Calculated properties

compound	symmetry	system	method	remark	result
BaIn2	Fd-3m	-	DFT (r2SCAN)	-	average DOS within approximately ±0.2 eV of the Fermi level 0.590 states/eV per atom; Drude ħω_p (rms average over x, y and z) 5.101 eV; orientationally averaged ρλ figure of merit 14.36 10⁻¹⁶ Ω m²
Rh2CuGa	Fm-3m	on the lattice of Rh2CuSn	TM	-	average DOS within approximately ±0.2 eV of the Fermi level 1.090 states/eV per atom; ⟨v_F⟩ 3.259 10⁵ m/s
Ti3Pt	Pm-3n	-	mBEEF	-	average DOS within approximately ±0.2 eV of the Fermi level 1.183 states/eV per atom
MnGaSn	I4mm	-	DFT (PBEsol)	not the ground state	average DOS within approximately ±0.2 eV of the Fermi level 0.667 states/eV per atom; ⟨v_F⟩ 3.560 10⁵ m/s; near-E_F spin polarization -19.27 %; arithmetic mean of the Voigt and Reuss shear moduli 40.67 GPa; VRH-averaged elastic modulus E 104.4 GPa; C11 120.4 GPa
LuTi2Ga4	I4/mmm	+3.6% uniaxial strain along [001], other dimensions held	vdW-DF-cx	-	average DOS within approximately ±0.2 eV of the Fermi level 0.874 states/eV per atom
CoMn7	Fm-3m	-	AM05	-	average DOS within approximately ±0.2 eV of the Fermi level 1.341 states/eV per atom; near-E_F spin polarization 2.75 %; maximum site-projected spin moment 0.715 Bohr magnetons
IrCu3Al2	Cmmm	-	optB88-vdW	-	average DOS within approximately ±0.2 eV of the Fermi level 0.444 states/eV per atom
PtSb2 (platinum diantimonide)	Fm-3m	-	HSEsol	-	average DOS within approximately ±0.2 eV of the Fermi level 0.274 states/eV per atom; ⟨v_F⟩ 8.562 10⁵ m/s
YHfCu2	P4/mmm	on the lattice of YHfZn2	DFT (PBEsol)	-	average DOS within approximately ±0.2 eV of the Fermi level 1.209 states/eV per atom; ⟨v_F⟩ 2.397 10⁵ m/s; Drude ħω_p (rms average over x, y and z) 3.860 eV; basal-plane Drude plasma energy ħω_p 4.212 eV; Drude plasma energy ħω_p along the c axis 3.034 eV; orientationally averaged ρλ figure of merit 12.07 10⁻¹⁶ Ω m²
Pt3GeSi2	Cm	-	vdW-DF-cx	-	average DOS within approximately ±0.2 eV of the Fermi level 0.388 states/eV per atom
TiV	Pm-3m	-	DFT (LDA)	not the ground state; doubtful	average DOS within approximately ±0.2 eV of the Fermi level 2.211 states/eV per atom; ⟨v_F⟩ 3.187 10⁵ m/s
Au3Al	P-6m2	-	SCAN	-	average DOS within approximately ±0.2 eV of the Fermi level 0.278 states/eV per atom; ⟨v_F⟩ 7.736 10⁵ m/s
Si7C	P-4m2	+1% biaxial strain in the (001) plane, other dimensions held	optB88-vdW	-	average DOS within approximately ±0.2 eV of the Fermi level 0.026 states/eV per atom; strain energy 2.506 meV/atom; average in-plane stress (tensile positive) 2.147 GPa
Ti2RhAl5	Cmmm	-	optB88-vdW	-	average DOS within approximately ±0.2 eV of the Fermi level 0.600 states/eV per atom
NbNiB	P-62m	-	DFT (r2SCAN)	doubtful: the average over energy may be far from the value at the Fermi level itself, and can even change the other way	average DOS within approximately ±0.2 eV of the Fermi level 0.410 states/eV per atom
KNaSn2Bi2	P4mm	-	DFT (r2SCAN)	-	average DOS within approximately ±0.2 eV of the Fermi level 0.391 states/eV per atom
TiTa2Mo	F-43m	on the lattice of TiV2Mo	hybrid DFT (HSE06)	-	average DOS within approximately ±0.2 eV of the Fermi level 0.960 states/eV per atom; ⟨v_F⟩ 6.693 10⁵ m/s
Lu2AuCuGe2	P3m1	on the lattice of Y2AuCuGe2	hybrid DFT (HSE06)	-	average DOS within approximately ±0.2 eV of the Fermi level 0.120 states/eV per atom
WMoGe4	C2/m	-	LDA (VWN)	-	average DOS within approximately ±0.2 eV of the Fermi level 0.271 states/eV per atom
TaPt2S3Se3	P3m1	-2.4% uniaxial strain along [1-100]	rVV10	-	average DOS within approximately ±0.2 eV of the Fermi level 0.268 states/eV per atom; strain energy 4.346 meV/atom; σ (uniaxial, tension positive) -2.754 GPa
MgGa3	Pm-3m	-	hybrid DFT (HSE06)	-	average DOS within approximately ±0.2 eV of the Fermi level 0.303 states/eV per atom
RhSn2	Fm-3m	+2% biaxial strain in the (001) plane, other dimensions held	WC	-	average DOS within approximately ±0.2 eV of the Fermi level 0.419 states/eV per atom; ⟨v_F⟩ 7.872 10⁵ m/s; strain energy 12.56 meV/atom; average in-plane stress (tensile positive) 4.464 GPa
TiCuB	Cmcm	-1.5% biaxial strain in the (001) plane	DFT (PBEsol)	-	average DOS within approximately ±0.2 eV of the Fermi level 0.343 states/eV per atom; strain energy 6.007 meV/atom; average in-plane stress (tensile positive) -6.150 GPa
ScPdAg	Cmcm	on the lattice of ScPdZn	DFT (PBEsol)	-	average DOS within approximately ±0.2 eV of the Fermi level 0.584 states/eV per atom; Drude ħω_p (rms average over x, y and z) 4.772 eV; orientationally averaged ρλ figure of merit 11.66 10⁻¹⁶ Ω m²
Mn2OsSn	F-43m	-	SCAN	-	average DOS within approximately ±0.2 eV of the Fermi level 0.385 states/eV per atom; ⟨v_F⟩ 3.971 10⁵ m/s; near-E_F spin polarization 12.54 %; maximum site-projected spin moment 3.983 Bohr magnetons
HfNb2C3	P-3m1	-	vdW-DF2	-	average DOS within approximately ±0.2 eV of the Fermi level 0.309 states/eV per atom
MgZr3N	Pm-3m	-	DFT (LDA)	-	average DOS within approximately ±0.2 eV of the Fermi level 0.464 states/eV per atom; arithmetic mean of the Voigt and Reuss shear moduli 73.72 GPa; VRH-averaged elastic modulus E 188.8 GPa; C11 250.5 GPa; C12 89.58 GPa; C44 69.54 GPa
WPt2Ni2	C2/m	-	mBEEF	-	average DOS within approximately ±0.2 eV of the Fermi level 0.697 states/eV per atom
AlHfZn4	P6/mmm	-	r2SCAN+D3(BJ)-ATM	-	average DOS within approximately ±0.2 eV of the Fermi level 0.232 states/eV per atom
C49 hafnium digermanide	-	+2% uniaxial strain along [001]	rev-vdW-DF2	-	average DOS within approximately ±0.2 eV of the Fermi level 0.268 states/eV per atom; strain energy 3.288 meV/atom; σ (uniaxial, tension positive) 2.920 GPa
Hf2GaN	P63/mmc	-	hybrid DFT (HSE06)	-	average DOS within approximately ±0.2 eV of the Fermi level 0.265 states/eV per atom
La2Cr2O3Se2	I4/mmm	on the lattice of La2Cr2O3S2	DFT (PBEsol)	-	average DOS within approximately ±0.2 eV of the Fermi level 0.479 states/eV per atom; near-E_F spin polarization 11.87 %; maximum site-projected spin moment 1.482 Bohr magnetons